tetragonal Ni6GaSe2 in I4mm, No. 107
functional: r2SCAN meta-GGA
plasma frequency: 2.37 eV
rms Fermi velocity: 2.34 ×10⁵ m/s
resistivity times mean free path: 22.7 ×10⁻¹⁶ Ω m²
lowest plasma frequency: 1.85 eV
highest plasma frequency: 2.60 eV
resistivity times mean free path along best axis: 18.5 ×10⁻¹⁶ Ω m²

orthorhombic YSc2Ag4Si4 in Immm, No. 71
functional: r2SCAN meta-GGA
plasma frequency: 2.87 eV
rms Fermi velocity: 4.90 ×10⁵ m/s
resistivity times mean free path: 32.2 ×10⁻¹⁶ Ω m²
lowest plasma frequency: 1.99 eV
highest plasma frequency: 3.53 eV
resistivity times mean free path along best axis: 24.2 ×10⁻¹⁶ Ω m²

rhombohedral AgZn6Ga in R-3, No. 148
functional: r2SCAN meta-GGA
plasma frequency: 6.84 eV
rms Fermi velocity: 10.7 ×10⁵ m/s
resistivity times mean free path: 12.0 ×10⁻¹⁶ Ω m²
lowest plasma frequency: 6.70 eV
highest plasma frequency: 7.10 eV
resistivity times mean free path along best axis: 11.1 ×10⁻¹⁶ Ω m²

monoclinic Ag3MnCl2F6 in C2/m, No. 12
functional: r²SCAN+U
plasma frequency: 1.03 eV
rms Fermi velocity: 1.47 ×10⁵ m/s
resistivity times mean free path: 71.0 ×10⁻¹⁶ Ω m²
lowest plasma frequency: 0.68 eV
highest plasma frequency: 1.36 eV
resistivity times mean free path along best axis: 44.7 ×10⁻¹⁶ Ω m²